{"formula": "In3Sn", "sg": "I4/mmm", "xc": "PBE", "remark": "doubtful: it includes the strain energy of another functional's geometry", "mixing energy relative to In and Sn in the I4/mmm structure [meV atom⁻¹]": 4.866}